First-principles data

Ta₅N₆ (space group P6₃/mcm, no. 193), (11-20) face by r2SCAN -> E_surf 2.34 J/m^2
Mg6GaSn2 (space group Immm), (001) surface by r2SCAN -> E_surf 0.69 J/m^2
Sc₅GeTe₄ (space group I4/m, no. 87), (001) face by r2SCAN -> E_surf 0.44 J/m^2
Sr₂Pd₂Pt₂P₃ (space group I-4m2, no. 119), (116) face by r2SCAN -> E_surf 1.03 J/m^2
Ni₅Cu₇ (space group P-3m1, no. 164), (01-14) face by r2SCAN -> E_surf 1.78 J/m^2
Ho₅Tl₄ (space group P6₃/mcm, no. 193), (21-32) face by PBEsol -> E_surf 1.15 J/m^2
YCo₂B₂ (space group I4/mmm, no. 139), (105) face, no spin by r2SCAN -> E_surf 2.30 J/m^2
KAu₄Sn₂ (space group I-4c2, no. 120), (310) face by r2SCAN -> E_surf 0.47 J/m^2